Computed values

Compound, Symmetry, Method, Result
Sr3NF3, "Pm-3m, #221", DFT-HSE06, calculated smallest direct gap 2.26 eV; calculated band-gap energy (incl. SOC) 2.23 eV
Ga3Au2, "P-3m1, #164", DFT-r2SCAN, interband contribution to ε_2 at 0.5 eV 77; interband contribution to ε_2 at 0.75 eV 60; interband contribution to ε_2 at 1 eV 54; interband contribution to ε_2 at 1.25 eV 37; interband contribution to ε_2 at 1.5 eV 38; interband contribution to ε_2 at 2 eV 17